Mo₆₅P₃₅ (amorphous), melt-quenched
functional: GGA-PBEsol
remark: a learned potential made the glass
g(E_F): 0.69 states/(eV atom)

gas-phase protolysis Mo(CH2CHCH2)Cp(CO)2 + CH3OH → Mo(CH3O)Cp(CO)2 + CH3CHCH2
functional: PW6B95-D3(BJ)//ωB97X-D3(BJ)
remark: the same calculation in ωB97M-V missed its lab check on activation energies; part of the path wasn't followed, so the barrier may be higher
singlet TS enthalpy relative to isolated reactants (T = 298 K): 93.1 kJ/mol